When a neutral Se interstitial in Ni3GeSe4 (I-42m) (32-atom cell, from the pure elements) is calculated with MACE-MPA-0 (machine-learned potential) (remark: doubtful: the cells may differ in a second way, such as a distortion that only some of them made, so their differences needn't come from the stated change), the defect formation energy is 1.04 eV. We ran HSE06 on a neutral Ta vacancy (site 1 of 3) in Ta6MoC7 (C2/m) (42-atom cell, from the pure elements) (remark: doubtful: it includes the strain energy of another functional's geometry) and found that its defect formation energy is 3.97 eV. When neutral V_{Sc} (site 1 of 2) in Sc₃Se₂Si (C2/c, No. 15) (36 atoms per supercell, pure elements as reference) is calculated with r2SCAN+D3(BJ)-ATM (remark: doubtful: it includes the strain energy of another functional's geometry), the defect formation energy is 3.12 eV. We ran SOGGA on neutral Se_{S} (next to 1 Cd and 3 Mg) in Cd₄MgS₃Se₂ (P1, No. 1) (30 atoms per supercell, pure elements as reference) (remark: doubtful: it includes the strain energy of another functional's geometry) and found that its defect formation energy is 0.26 eV. We ran PET-OMat-S (machine-learned potential) on neutral V_{N} (site 1 of 4) in Al₅GaN₄P₂ (P3m1, No. 156) (36 atoms per supercell, pure elements as reference) and found that its defect formation energy is 4.55 eV. When neutral V_{Ga} in GaIn₃Se₄ (R3m, No. 160) (32 atoms per supercell, pure elements as reference) is calculated with r2SCAN+D3(BJ) (remark: doubtful), the defect formation energy is 2.47 eV. We ran PBEsol on a neutral Al-on-Si antisite in La3PdAl3Si2 (P31m) (27-atom cell, from the pure elements) and found that its defect formation energy is 0.83 eV. When neutral V_{O} (site 1 of 3) in CdGeO₅Sn (C2/c, No. 15) (32 atoms per supercell, pure elements as reference) is calculated with PBEsol, the defect formation energy is 3.52 eV. When a neutral S-on-Sn antisite (next to 2 Se and 4 Te) in Sn2SSeTe2 (C2/m) (36-atom cell, from the pure elements) is calculated with SOGGA (remark: doubtful: it includes the strain energy of another functional's geometry), the defect formation energy is 1.55 eV. When neutral Sb_{P} in As₃Ga₆P₂Sb (Pmm2, No. 25) (24 atoms per supercell, pure elements as reference) is calculated with r2SCAN+SOC (remark: doubtful: it includes the strain energy of another functional's geometry), the defect formation energy is 0.88 eV. When neutral V_{Sc} (site 2 of 4) in InN₇Sc₄Y₂ (Imm2, No. 44) (28 atoms per supercell, pure elements as reference) is calculated with LDA (remark: doubtful: it includes the strain energy of another functional's geometry), the defect formation energy is 9.92 eV. When neutral V_{Ba} in Au₂BaCaSb₂ (P3̄m1, No. 164) (24 atoms per supercell, pure elements as reference) is calculated with LDA (remark: doubtful: it includes the strain energy of another functional's geometry), the defect formation energy is 3.95 eV.